Calculated properties

* In2GaSb3 in Imm2, -4.5% uniaxial strain along [010], other dimensions held: r2SCAN meta-GGA energy difference ΔE with respect to the unstrained lattice 19.66 meV atom⁻¹, σ_uniaxial (tensile > 0) -4.369 GPa
* Li2CdZnF6 in R3, -1% biaxial strain in the (11-20) plane: DFT (PBEsol) energy difference ΔE with respect to the unstrained lattice 0.746 meV atom⁻¹, average in-plane normal stress (+ tensile, − compressive) -0.997 GPa
* Pb3SnSe4 in P4/mmm, +2.4% uniaxial strain along [110]: rSCAN energy difference ΔE with respect to the unstrained lattice 6.130 meV atom⁻¹, σ_uniaxial (tensile > 0) 2.743 GPa
* Hf5CN4 in R-3m, +3% biaxial strain in the (0001) plane: MACE-MPA-0 (machine-learned potential) energy difference ΔE with respect to the unstrained lattice 30.88 meV atom⁻¹, average in-plane normal stress (+ tensile, − compressive) 13.43 GPa
* GaSc3O6 in R3, +0.5% biaxial strain in the (0001) plane: optB88-vdW energy difference ΔE with respect to the unstrained lattice 0.737 meV atom⁻¹, average in-plane normal stress (+ tensile, − compressive) 1.826 GPa
* GeSi9 in Imm2, +6.75% shear strain between [100] and [001]: PET-OMAD-S (machine-learned potential) energy difference ΔE with respect to the unstrained lattice 17.81 meV atom⁻¹, stress in shear 4.104 GPa
* HfZrO4 in P-4m2, -0.5% biaxial strain in the (110) plane: MACE-MPA-0 (machine-learned potential) energy difference ΔE with respect to the unstrained lattice 0.718 meV atom⁻¹, average in-plane normal stress (+ tensile, − compressive) -2.016 GPa
* TaNbW2O8 in Pm, +3% uniaxial strain along [001], other dimensions held: r2SCAN meta-GGA (remark: doubtful) energy difference ΔE with respect to the unstrained lattice 12.98 meV atom⁻¹
* MnFe3 in C2/m, +2% biaxial strain in the (001) plane: PET-OMat-S (machine-learned potential) energy difference ΔE with respect to the unstrained lattice 3.978 meV atom⁻¹, average in-plane normal stress (+ tensile, − compressive) 2.778 GPa
* rutile TiO2, +1% biaxial strain in the (001) plane: MACE-MPA-0 (machine-learned potential) energy difference ΔE with respect to the unstrained lattice 2.129 meV atom⁻¹, average in-plane normal stress (+ tensile, − compressive) 3.142 GPa
* Zr3Sc in Pm-3m, +1.12% shear strain between [110] and [001]: vdW-DF-cx (remark: doubtful: it includes the strain energy of another functional's geometry) energy difference ΔE with respect to the unstrained lattice 0.395 meV atom⁻¹
* β-Li3PO4, +1.5% biaxial strain in the (100) plane, other dimensions held: DFT (PBE) energy difference ΔE with respect to the unstrained lattice 1.687 meV atom⁻¹, average in-plane normal stress (+ tensile, − compressive) 2.348 GPa